Calculated properties

rev-vdW-DF2 predicts that RuCl2(CO)3 adsorbed on Ru/Si-terminated CsCl-type RuSi(110) precovered with 3.1 N(CH3)2 per nm² (surface cell area 0.97 nm²) (remark: the surface itself rearranges) has a shortest bond from adsorbate Ru to surface Si of 2.43 Å, a shortest bond from adsorbate Ru to surface Ru of 2.88 Å, a shortest bond from adsorbate C to surface Ru of 2.10 Å, a shortest bond from adsorbate Cl to surface Ru of 2.51 Å, a longest Ru-C bond length within the adsorbate of 2.00 Å and a longest C-O bond length within the adsorbate of 1.19 Å.